First-principles data

Formula & Case & Functional & Remark & Result \\
\hline
gas-phase reaction WBr3 → WBr2 + Br & - & CCSD(T)//PBE0-D3(BJ) & not checked against measurements; a ground state's spin is unsure & ΔrH(298 K) 361.2 kJ mol⁻¹ \\
gas-phase reaction CH3C(CH2)NCH2 → CH2CCH2 + CH2NH & - & ωB97M-V//PBE0-D3(BJ) & not checked against measurements & ΔrH(298 K) 141.3 kJ mol⁻¹ \\
gas-phase reaction Y(OiPr)3 + H2O → Y(OH)(OiPr)2 + iPrOH & - & PBE0-D3(BJ) & not checked against measurements & ΔH_rxn at 298 K 7.8 kJ mol⁻¹; reaction entropy at 298 K and 1 bar 22 J/(mol K) \\
gas-phase reaction SbH2(nPr) → SbH + C3H8 & - & ωB97M(2)//PBE0-D3(BJ) & not checked against measurements & ΔH_rxn at 298 K 68.8 kJ mol⁻¹ \\
the gas-phase protolysis Hf(N(CH3)2)4 + HCl → Hf(N(CH3)2)3Cl + HN(CH3)2 & - & ωB97M-V//ωB97X-D3(BJ) & this method missed its lab check on transition metals' reaction enthalpies & ΔrH(298 K) -115.9 kJ mol⁻¹; ΔGr at 1 bar and 100 °C -122.7 kJ mol⁻¹; ΔGr at 1 bar and 200 °C -125.1 kJ mol⁻¹; ΔGr at 1 bar and 300 °C -127.4 kJ mol⁻¹; ΔGr at 1 bar and 400 °C -129.7 kJ mol⁻¹ \\
the gas-phase abstraction ZrCl4 + SiH3 → ZrCl3 + SiH3Cl & - & PBE0-D3(BJ)//ωB97X-D3(BJ) & the same calculation in ωB97M-V missed its lab check on transition metals' reaction enthalpies & ΔrH(298 K) 26.3 kJ mol⁻¹ \\
gas-phase reaction SiHMe(OEt)2 → SiHMe(OH)(OEt) + C2H4 & - & ωB97M(2)//PBE0-D3(BJ) & not checked against measurements & ΔH_rxn at 298 K 57.5 kJ mol⁻¹ \\
gas-phase reaction between TiI₄ and CH₃ yielding TiI₃ and CH₃I by abstraction & - & PBE0-D3(BJ)//ωB97X-D3(BJ) & the same calculation in ωB97M-V missed its lab check on transition metals' reaction enthalpies & ΔrH(298 K) -8.6 kJ mol⁻¹ \\
oxidative addition reaction IrH(CO)₃ + H₂ → IrH₃(CO)₃ in the gas phase & - & PBE0-D3(BJ)//ωB97X-D3(BJ) & the same calculation in ωB97M-V missed its lab check on transition metals' reaction enthalpies & ΔrH(298 K) -85.4 kJ mol⁻¹ \\
gas-phase reaction Sc(iPr-amd)3 + H2O → Sc(OH)(iPr-amd)2 + HiPr-amd & iPr-amd: N,N'-diisopropylacetamidinato & PBE0-D3(BJ) & not checked against measurements & ΔH_rxn at 298 K 28.2 kJ mol⁻¹; reaction entropy at 298 K and 1 bar 94 J/(mol K) \\
oxidative addition reaction RhCl(PF₃) + H₂ → RhH₂Cl(PF₃) in the gas phase & - & PW6B95-D3(BJ)//ωB97X-D3(BJ) & the same calculation in ωB97M-V missed its lab check on transition metals' reaction enthalpies & ΔrH(298 K) -112.3 kJ mol⁻¹ \\
the gas-phase insertion MoO2Cl2 + SiH2 → MoO2(SiH2Cl)Cl & - & CCSD(T)//ωB97X-D3(BJ) & the same calculation in ωB97M-V missed its lab check on transition metals' reaction enthalpies; a species has a lower, rearranged form & ΔrH(298 K) -198.8 kJ mol⁻¹ \\
the gas-phase abstraction Pt(CH3)2(cod) + CH3 → Pt(cyclo[CH2CH2CHCHCH2CHCHCH])(CH3)2 + CH4 & cod: 1,5-cyclooctadiene & r2SCAN-D4//ωB97X-D3(BJ) & the same calculation in ωB97M-V missed its lab check on transition metals' reaction enthalpies & ΔrH(298 K) -69.3 kJ mol⁻¹ \\
gas-phase ligand exchange between Al(CH₃)₃ and AlI₃ to form Al(CH₃)₂I and Al(CH₃)I₂ & - & PW6B95-D3(BJ)//ωB97X-D3(BJ) & not checked against measurements & ΔrH(298 K) -28.3 kJ mol⁻¹ \\
gas-phase ligand exchange between SiH₃N(CH₃)₂ and BCl₃ to form SiH₂ClN(CH₃)₂ and BHCl₂ & - & ωB97M-V//ωB97X-D3(BJ) & not checked against measurements & ΔrH(298 K) -40.8 kJ mol⁻¹; ΔGr at 1 bar and 100 °C -42.1 kJ mol⁻¹; ΔGr at 1 bar and 200 °C -42.0 kJ mol⁻¹; ΔGr at 1 bar and 300 °C -41.8 kJ mol⁻¹; ΔGr at 1 bar and 400 °C -41.5 kJ mol⁻¹ \\
gas-phase reaction Al(CH3O)(CH3)2 → Al(CH3)2 + CH3O & - & r2SCAN-D4//PBE0-D3(BJ) & not checked against measurements & ΔrH(298 K) 457.2 kJ mol⁻¹ \\
gas-phase reaction CH3F → CH3 + F & - & RPBE//PBE0-D3(BJ) & not checked against measurements & ΔrH(298 K) 446.4 kJ mol⁻¹ \\
the gas-phase silylation Nb(CH3O)5 + SiH4 → Nb(CH3O)4(SiH3) + CH3OH & - & PW6B95-D3(BJ)//ωB97X-D3(BJ) & not checked against measurements & ΔrH(298 K) 108.6 kJ mol⁻¹ \\
gas-phase ligand exchange Si(CH3)3(N(CH3)2) + Si2H6 → SiH(CH3)3 + CH3N(CH3)SiH2SiH3 & - & PBE0-D3(BJ)//ωB97X-D3(BJ) & not checked against measurements & ΔrH(298 K) 14.9 kJ mol⁻¹ \\
gas-phase reaction Hf(CH3)2Cp2 → Hf(CH3)Cp2 + CH3 & - & optB88-vdW//PBE0-D3(BJ) & not checked against measurements & ΔrH(298 K) 279.1 kJ mol⁻¹ \\
gas-phase reaction MoCp2H2 + NH3 → MoCpH2(NH2) + CpH & - & r2SCAN-D4//PBE0-D3(BJ) & not checked against measurements; a ground state's spin is unsure & ΔH_rxn at 298 K 206.4 kJ mol⁻¹ \\
gas-phase reaction Ti(N(CH3)2)2Cl2 → TiH(N(CH3)2)Cl2 + CH3NCH2 & - & r2SCAN+rVV10//PBE0-D3(BJ) & not checked against measurements & ΔrH(298 K) 234.7 kJ mol⁻¹ \\
gas-phase reaction SiH2(NHtBu)2 + HF → SiHF(NHtBu)2 + H2 & - & ωB97M(2)//PBE0-D3(BJ) & - & ΔH_rxn at 298 K -148.2 kJ mol⁻¹ \\
gas-phase reaction InMe2(NiPr2) → InHMe2 + iPrN=CMe2 & - & r2SCAN-D4//PBE0-D3(BJ) & not checked against measurements & ΔH_rxn at 298 K 83.7 kJ mol⁻¹ \\
the gas-phase reaction AlH2F → AlH + HF & - & RPBE//PBE0-D3(BJ) & the same calculation in ωB97M-V missed its lab check & ΔrH(298 K) 279.8 kJ mol⁻¹ \\
gas-phase reaction Pd(acac)2 + HF → PdF(acac) + Hacac & acac: acetylacetonato & ωB97M(2)//PBE0-D3(BJ) & not checked against measurements & ΔH_rxn at 298 K 168.5 kJ mol⁻¹ \\
gas-phase reaction Al(CH3CH(CH2)CH3)2(dmap) → AlH(CH3CH(CH2)CH3)(dmap) + CH3C(CH2)CH3 & dmap: 1-dimethylamino-2-propoxide & optB88-vdW//PBE0-D3(BJ) & the same calculation in ωB97M-V missed its lab check & ΔrH(298 K) 93.6 kJ mol⁻¹ \\
gas-phase reaction Ge(NiPr2)4 → Ge(NHiPr)(NiPr2)3 + propene & - & PBE0-D3(BJ) & not checked against measurements & ΔH_rxn at 298 K 20.5 kJ mol⁻¹; reaction entropy at 298 K and 1 bar 229 J/(mol K) \\
gas-phase reaction ZnMe(NiPr2) → ZnHMe + iPrN=CMe2 & - & CCSD(T)//PBE0-D3(BJ) & not checked against measurements & ΔH_rxn at 298 K 107.1 kJ mol⁻¹ \\
gas-phase reaction AlH(CH3)2 → AlH(CH2) + CH4 & - & r2SCAN+rVV10//PBE0-D3(BJ) & not checked against measurements & ΔrH(298 K) 263.3 kJ mol⁻¹ \\
gas-phase reaction CH3C(O)OH + Si(OCH3)(OSiH3)3 → Si(OH)(OSiH3)3 + CH3OC(CH3)O & second reactant: a molecular model of a methoxy group; surface modeled: silica & ωB97M-V//ωB97X-D3(BJ) & not checked against measurements & ΔrH(298 K) -10.7 kJ mol⁻¹; ΔGr at 1 bar and 100 °C -11.4 kJ mol⁻¹; ΔGr at 1 bar and 200 °C -12.2 kJ mol⁻¹; ΔGr at 1 bar and 300 °C -13.2 kJ mol⁻¹; ΔGr at 1 bar and 400 °C -14.4 kJ mol⁻¹ \\
gas-phase reaction MoCl4(thf)2 + H2 → MoHCl3(thf)2 + HCl & thf: tetrahydrofuran & r2SCAN-D4//PBE0-D3(BJ) & not checked against measurements & ΔH_rxn at 298 K 122.6 kJ mol⁻¹ \\